DFT results

| compound | space group | method | remark | mixing energy relative to CoNiB2 and CoPtB2 in the C2/m structure [meV atom⁻¹] |
|---|---|---|---|---|
| PtNiCo2B4 | Cm, No. 8 | HSE06 | doubtful: the cell and its end members may not have kept one structure | 11.41 |